Calculated properties

formula, symmetry, case, functional, remark, result
Ba3Sc4O9, R-3m, Sc self-interstitial (Sc(i)), r²SCAN with HSE06 band edges, further charges may be stable, unpaired electrons (charge +3) 0.00; unpaired electrons (charge +2) 1; unpaired electrons (charge -1) 0.00
LiAsF6 (lithium hexafluoroarsenate), R-3, Li monovacancy (VLi), r²SCAN with HSE06 band edges, further charges may be stable, unpaired electrons (charge 0) 1; unpaired electrons (charge -1) 0.00
MoO3 (molybdenum(VI) oxide), Pna2_1, "O monovacancy (VO), 4a site at (0.25, 0.77, 0.54)", r²SCAN with HSE06 band edges, further charges may be stable, unpaired electrons (charge +2) 0.00; unpaired electrons (charge +1) 1
Al2BiSb, I-42d, Bi on Al's site, r²SCAN+rVV10 with HSE06 band edges, further charges may be stable, unpaired electrons (charge +1) 1; unpaired electrons (charge 0) 0.00
Ba2Ge2Te5, Pna2_1, "As-for-Te substitution (AsTe), 4a site at (0.06, 0.68, 0.95)", r²SCAN+rVV10 with HSE06 band edges, -, unpaired electrons (charge 0) 1; unpaired electrons (charge -1) 0.00
BaHfSi3O9, P-6c2, Hf antisite on the Si site (HfSi), r²SCAN with HSE06 band edges, -, unpaired electrons (charge +1) 1; unpaired electrons (charge 0) 0.00; unpaired electrons (charge -2) 0.00
HfSe3, P21/m, interstitial H, r²SCAN+rVV10 with HSE06 band edges, -, unpaired electrons (charge +1) 0.00; unpaired electrons (charge 0) 1
Sr2TaN3, C2/c, Ti-for-Ta substitution (TiTa), r²SCAN with HSE06 band edges, -, unpaired electrons (charge +3) 0.00; unpaired electrons (charge +2) 1; unpaired electrons (charge +1) 0.00; unpaired electrons (charge 0) 1; unpaired electrons (charge -1) 0.00